{"formula": "a free-standing (101) film of 8 cation layers cut from polar orthorhombic (Pca21) ZrO2", "case": "polar axis c, with 1 × (F⁻ added on the positive face and O replaced by F on the negative face) per 37 Å² cell", "xc": "r2SCAN+rVV10", "remark": "not checked against measurements", "surface stress along the cell's 5.06 Å edge (positive if tensile) [N/m]": 0.31, "surface stress perpendicular to the cell's 5.06 Å edge (positive if tensile) [N/m]": 4.82, "magnitude of the shear surface stress along the cell's 5.06 Å edge [N/m]": 0.53}
{"formula": "unsupported 8-cation-layer (010) slab cleaved from ferroelectric o-Hf0.5Zr0.5O2 (Pca21)", "case": "polar axis: c, ordering: alternate Hf/Zr planes, surface substitution: O → 2 F, count on each face: 2 per 27 Å² cell", "xc": "r2SCAN+rVV10", "remark": "not checked against measurements", "surface stress along the cell's 5.06 Å edge (positive if tensile) [N/m]": 1.06, "surface stress perpendicular to the cell's 5.06 Å edge (positive if tensile) [N/m]": 2.14, "magnitude of the shear surface stress along the cell's 5.06 Å edge [N/m]": 0.04}